Computed values

cryolite-type sodium hexafluoroindate | r2SCAN+rVV10 | mass per unit volume: 3.80 g/cc | ΔE vs. competing phases: -19 meV per atom | crystal binding energy relative to isolated atoms: 4.11 eV/atom
ZnInAlTe4 (I-4) | HSE | theoretical band gap: 1.88 eV
Cd5ZnO6 (131) surface (C2/m) | r²SCAN | surface energy: 0.73 J m-2
Ag2Al2TeS3 (20-1) surface (C2) | r²SCAN | surface energy: 0.44 J m-2
Cs7SrHg4Ge4Te16 (P1) | HSEsol | formation energy from the elements: -0.65 eV/atom
Lu2CoGa4Ge2 (I4/mmm) | r²SCAN | cell volume per atom: 17.7 Å^3/atom
Y4Sb2O (I4/mmm) | r²SCAN | bulk modulus: 79 GPa
Nb3Mo2Ru (P4/mmm), (112) surface | r²SCAN | surface energy: 2.97 J m-2
Cu2In2TeS3 (C2), (11-1) surface | r²SCAN | surface energy: 0.43 J m-2
α-zinc thioaluminate | r2SCAN+rVV10 | shear elastic modulus: 51 GPa | E-modulus: 130 GPa
MnRuSn4 (I422) | r²SCAN | surface energy for the energetically favored orientation and termination: 0.61 J m-2 | work function Φ for the most stable facet and termination: 4.48 eV
PrNiGe (I41md) | r²SCAN (remark: 4f moments left out) | magnetic moment: 0.00 μ_B/atom
cadmium pyrotantalate (021) surface (C2/m) | r²SCAN | surface energy: 0.75 J m-2
Gd2Os (P21/m) | r2SCAN+rVV10 | formation energy from the elements: -0.12 eV/atom
Sc4SbS3 (01-18) surface (R-3m) | RPBE | adsorption energy of atomic nitrogen at the GGA-RPBE level: 0.19 eV
CuAsSe (001) surface (Pbcn) | r²SCAN | electron work function: 5.15 eV
Ba2CuSi (Amm2) | r²SCAN | magnetic moment: 0.00 μ_B/atom
ZnRuO4 (P2/c), Cl_i defect | r²SCAN (remark: with the framework broken) | single-atom chlorine binding energy in the host: -3.03 eV
RhPd5 (P-3m1) | r2SCAN+rVV10 | magnetic moment: 0.52 μ_B/atom
ScTiN2 (C2/m), no spin | r²SCAN | cell volume per atom: 10.3 Å^3/atom
Li17IrTa18O36 (P-3m1) | r²SCAN | cell volume per atom: 9.7 Å^3/atom
Ba7PdTa16O48 (P31m) | B3LYP (remark: the magnetic order is undecided) | magnetic moment: 0.03 μ_B/atom
SnGeSe2 (Pmc21) | the study of doping limits (r2SCAN+rVV10, against HSE06's band edges) | CBM energy minus n-type Fermi-level pinning energy: 0.35 eV | p-type Fermi level limit above E_v: -0.16 eV
ScZr12In3 (P4/mmm) | r²SCAN | formation energy from the elements: -0.20 eV/atom